Simulation summary

Crystal & Symmetry & Method & DOS at the Fermi level [per eV per atom] \\
\hline
Ni2AuTe3 (nickel gold telluride) & P-3m1 & r2SCAN meta-GGA & 0.33 \\
ZrPtGa intermetallic & P-62c & r2SCAN meta-GGA & 0.36 \\
Sr2Au4Sn3Sb (strontium gold tin antimonide) & P-4m2 & r2SCAN meta-GGA & 0.38 \\
La8NiAg2 intermetallic & C2/m & r2SCAN meta-GGA & 0.87 \\